{"compound": "clean Cu(100) surface after uptake of 1.0 O atoms/nm²", "system": "1.01 nm² cell", "method": "r2SCAN+rVV10", "remark": "from a provisional projection", "pre-modification mean ICOHP of the Cu-Cu back bonds that survive, at surface Cu that becomes bonded to 1 added O [eV]": -0.91, "post-modification mean ICOHP of surviving Cu-Cu back bonds at surface Cu bonded to 1 added O [eV]": -0.79}